PBEsol run on rhombohedral Ca4La [R-3m] finished: minimum optical phonon frequency ω_min at the Γ point (imaginary modes negative) = 36.41 cm-1
r2SCAN run on trigonal In6MgSn2 (10-11) surface [P-3m1], 8.2 Å thin film (remark: doubtful) finished: near-Fermi-level density of states (DOS, window half-width ≈ 0.2 eV) = 0.396 states/eV per atom
HSE06 run on rhombohedral CdInSbTe [R3m], arsenic-on-antimony substitution (As(Sb)), 1/7 substitution (remark: doubtful: it includes the strain energy of another functional's geometry) finished: substitution energy = -0.2 eV
HSE06 run on tetragonal InRh3 (100) surface [I4/mmm], 3.9 Å thin film finished: calculated band gap E_g = 0.0 eV
HSE06 run on tetragonal AlMo14W [P4/mmm], neutral molybdenum monovacancy (V(Mo)) (site 1 of 5), 32-site supercell finished: near-Fermi-level density of states (DOS, window half-width ≈ 0.4 eV) = 0.531 states/eV per atom
HSE03+SOC run on orthorhombic Au2BaCa2 (110) surface [Cmc21], 8.3 Å thin film finished: workfunction = 2.5 eV
HSE06 run on Ca6Sn2O [Fm-3m], neutral Sn vacancy, 36-atom cell (remark: doubtful: the moment doesn't fit the electron count, so bands are partly filled on this k-mesh) finished: calculated largest energy gap near the Fermi level = 0.291 eV, calculated energy gap between occupied and unoccupied states = 0.000 eV, total spin moment m_s of the cell = 1.5 μ_B, largest on-site spin moment = 0.019 μ_B
HSE06 run on tetragonal As4Mg2SiSn [I-4], calcium-on-magnesium substitution (Ca(Mg)) (site 2 of 2), 1/10 substitution finished: calculated largest energy gap near the Fermi level = 1.849 eV, calculated energy gap between occupied and unoccupied states = 1.849 eV